First-principles data

| crystal | space group | system | method | result |
|---|---|---|---|---|
| BaBi2O4 (100) surface | C2/m, monoclinic | Bi-terminated, with O beneath | r²SCAN+rVV10 | outer atoms move out from slab middle (Bi) 0.01 Å |
| wurtzite beryllium oxide | P63mc, hexagonal | beryllium-vacancy-assisted migration of beryllium-site nickel, charge state -2, unpaired electrons: 2 | DFT-r2SCAN | migration barrier (within the (0 0 1) plane) 1.79 eV; top of the highest hop in which the guest moves 0.51 eV; upper bound on the migration barrier (in all three dimensions) 1.92 eV |
| AgNbO(SeO3)2 | Cmcm, orthorhombic | neutral vacancy on the silver sublattice, in the silver-rich limit | r²SCAN+rVV10 | unrelaxed formation energy 1.37 eV; change of net moment 0.9 μB |
| ZnGa2Se4 | P-42m | F on Se's site, in the growth that favours it most | r²SCAN with HSE06 band edges | formation energy with Fermi level at valence band top (charge +1) 0.12 eV; formation energy with Fermi level at valence band top (charge -1) 3.42 eV |